DFT results

Q: What does r²SCAN+rVV10 give for Cu2O4Sr (space group #88)?
A: The calculated widest gap near the Fermi level is 1.033 eV and the calculated gap between filled and empty levels is 1.033 eV.

Q: What does RS-DDH give for CdSeTe7Zn7 (space group #6)?
A: The calculated widest gap near the Fermi level is 1.660 eV and the calculated gap between filled and empty levels is 1.660 eV.

Task: estimate the HSE06 hybrid DFT result for the (0 0 1) face of GeMg2O8Si2 (space group #12) (15.2 Å slab).
Answer: ionization energy 7.77 eV

Q: What does DFT-LDA give for the (1 1 0) face of Co4NiPt4 (space group #139) (11.2 Å slab) (remark: doubtful: it includes the strain energy of another functional's geometry)?
A: The surface energy is 3.00 J/m2.